First-principles data

MACE-MPA-0 (machine-learned potential) predicts that GaBi3O (No. 221) (remark: without LO-TO splitting) has a highest Γ-point phonon frequency of 156 cm⁻¹.